Computed values

La3RuTe (C2/m), (010) surface, 6.5 Å film
functional: GGA-PBEsol
work function: 2.92 eV

(010) orthorhombic Al1 Cu3 Ti2 surface (Cmmm), 6.3-Å-thick slab
functional: GGA-PBEsol
work function: 4.03 eV

(110) tetragonal Al1 Mg4 Pt5 surface (P4/mmm), 8.3-Å-thick slab
functional: DFT-LDA
work function: 4.20 eV

(110) tetragonal Al1 Cu4 surface (I4/m), 12.2-Å-thick slab
functional: N12
work function: 3.91 eV

(100) orthorhombic Ge1 Pd1 Ru1 Si1 surface (Pmn2$_1$), 9.4-Å-thick slab
functional: OFR2
work function: 4.59 eV

Sr3Mg2Al4 (C2/m), (010) surface, 4.8 Å film
functional: r²SCAN
work function: 2.42 eV

(010) orthorhombic Al5 As1 N1 P3 surface (Imm2), 5.7-Å-thick slab
functional: GGA-PBEsol
work function: 5.09 eV

Fe2Pd8Al (C2/m), (100) surface, 13.2 Å film
functional: GGA-PBEsol
work function: 4.48 eV

Se2 Sn1 Te4 W2, nanosheet
functional: r²SCAN
remark: doubtful
work function: 4.95 eV

(001) orthorhombic Sb2 Sr1 Zn1 surface (Pnma), 11.0-Å-thick slab
functional: r²SCAN
work function: 3.99 eV

Ca2 P1 Pt1, (010)-oriented film, around 9 Å in thickness, indices relative to the ordered structure's axes, outermost Ca exchanged for Sr
functional: GGA-PBEsol
work function: 2.70 eV

(10$\bar{1}$1) rhombohedral Mo2 Nb3 W2 surface (R$\bar{3}$m), 11.5-Å-thick slab
functional: GGA-PBEsol
work function: 4.16 eV

(110) tetragonal Y1 Zn2 Zr1 surface (P4/mmm), 7.2-Å-thick slab
functional: HSE
work function: 3.69 eV

ZrNb2Mo2, (001) film, about 9 Å thick (on the ordered crystal's own axes), with Cr for the outermost Mo
functional: r²SCAN
remark: doubtful
work function: 4.18 eV

(11$\bar{2}$0) hexagonal Au1 In1 Sc1 surface (P6$_3$/mmc), 9.5-Å-thick slab
functional: HSE
work function: 4.18 eV

(11$\bar{2}$0) rhombohedral Ba1 Ca6 surface (R$\bar{3}$), 8.2-Å-thick slab
functional: optB86b-vdW
work function: 2.81 eV

(010) monoclinic Li1 O2 Pr1 surface (P2$_1$/c), 6.0-Å-thick slab
functional: GGA-PBEsol
work function: 1.98 eV

(001) monoclinic Ni3 Ru4 surface (C2/m), 15.2-Å-thick slab
functional: DFT-LDA
work function: 4.72 eV

Ir8 Rh1, (100)-oriented film, around 8 Å thick, {110} surface in the parent cubic setting, substitutional Ni on the outermost Ir sites
functional: r²SCAN
remark: doubtful
work function: 4.58 eV

Sc3Ir2Ga4, (001) film, about 14 Å thick (on the ordered crystal's own axes), with Pb for the outermost Ga
functional: HSE
work function: 3.82 eV

In8 S3 Se3 Te2, neutral indium-on-selenium antisite defect (site 2 of 3) in a sheet, 32-atom supercell
functional: r²SCAN
remark: doubtful
work function: 4.48 eV

(110) Heusler ScPd$_2$Pb surface, 4.7-Å-thick slab
functional: r2SCAN+rVV10
work function: 3.92 eV

(10$\bar{1}$0) hexagonal Al1 Co3 Zr2 surface (P6$_3$/mmc), 13.1-Å-thick slab
functional: r²SCAN
work function: 3.78 eV

(100) monoclinic Ga1 Pt2 Zr2 surface (C2/c), 4.4-Å-thick slab
functional: r²SCAN
work function: 3.60 eV

SnPtGe (F-43m), (110) surface, 11.0 Å film
functional: HISS
work function: 4.78 eV

Pd5Zn (P-62m), (10-10) surface, 12.3 Å film
functional: r²SCAN
work function: 4.65 eV

Mo3 Ta1 Ti2, (110)-oriented film, thickness ≈ 9 Å, Zr substituted for the outermost Ti
functional: HSE
work function: 4.37 eV

monoclinic Hf1 Se2 Te2 Zr1 (Pm), nanosheet, 4-layer
functional: DFT-LDA
remark: doubtful
work function: 5.25 eV

(11$\bar{2}$0) hexagonal Ge1 Ir2 Mg4 Si1 surface (P$\bar{6}$m2), 8.4-Å-thick slab
functional: r2SCAN+SOC
work function: 4.16 eV

(100) tetragonal Ga1 Ge2 Mg1 Sr1 surface (I$\bar{4}$m2), 8.6-Å-thick slab
functional: HSE
work function: 3.54 eV

Ag, (311) film, about 10 Å thick, with Pd for the outermost Ag
functional: r²SCAN
work function: 4.77 eV

Ti5ZnGa2 (I4/mmm), (100) surface, 9.9 Å film
functional: GGA-PBEsol
work function: 4.01 eV